First-principles data

DFT-r2SCAN gives Pu₂Sc₂CBi₂ (I4/mmm) a states at Fermi level with spin-orbit coupling of 0.93 per eV per atom.
r2SCAN+rVV10 gives ordered Rb₀.₅K₀.₅PbBi (Imm2) a states at Fermi level with spin-orbit coupling of 0.19 per eV per atom.
DFT-r2SCAN gives Ba₂Ni₂Sn₂N (C2/m) a states at Fermi level with spin-orbit coupling of 0.43 per eV per atom.
DFT-r2SCAN predicts that MgTi₂Ta (P4/mmm) has a states at Fermi level with spin-orbit coupling of 1.06 per eV per atom and a cohesive energy with spin-orbit coupling of 4.52 eV/atom.